Computed values

| Crystal | Space group | System | Method | Remark | Result |
|---|---|---|---|---|---|
| Tl₅Nb₂S₄Br₉ | Immm | - | r²SCAN+rVV10 | - | shear modulus 10 GPa; Young's modulus (Y) 25 GPa |
| TmBiO₃ | R3c | - | DFT-r2SCAN | - | volume 15.3 A^3/atom |
| La4Pt2I3 | P-3m1 | (0001) surface | r²SCAN+rVV10 | - | work function φ 4.56 eV |
| Mn₂AlCr₃Se₈ | R3̄m | (0001) facet | DFT-r2SCAN | - | surface energy σ 0.76 J m-2 |
| CdIrF6 | R-3 | - | DFT-r2SCAN | - | maximum phonon frequency ω_max at the Gamma point (no NAC) 626 cm^-1; strength of the most intense infrared absorption line normalised to the summed strength of all lines 53 %; integrated intensity of the strongest infrared band 1015 km/mol per formula unit; volume-normalized sum of all IR mode intensities 17.30 km/mol per Å³; position of the strongest IR band 546 cm^-1 |
| Mn4Nb2O9 | P-3c1 | - | DFT-r2SCAN | - | shear modulus 52 GPa; Young's modulus (Y) 140 GPa |
| ZnIn₂GeN₄ | Pmn2₁ | - | DFT-r2SCAN | - | total magnetic moment per atom 0.00 μB per atom |
| CuMg₂GaSe₄ | I4̄2m | - | r²SCAN+rVV10 | - | shear modulus 22 GPa; Young's modulus (Y) 58 GPa |
| MgSbF5 | C2/c | - | DFT-r2SCAN | - | volume 14.2 A^3/atom |
| Sc₃SbTe₂ | R3̄m | - | r²SCAN+rVV10 | - | smallest principal value of the plasma frequency tensor 3.15 eV; largest plasma energy ħω_p along any direction 3.34 eV; plasma frequency for light polarized along a 3.15 eV; plasma energy along the b direction 3.15 eV; c-axis plasma frequency 3.34 eV; rms group velocity of electrons at the Fermi energy 4.51 10⁵ m/s |
| Sb2OTe2 | P4/nmm | (113) surface | r²SCAN+rVV10 | perhaps lowered by a distortion | surface energy σ 0.15 J m-2 |
| AlGeP | P3m1 | - | DFT-HSE06 | - | calculated lowest direct bandgap 1.78 eV |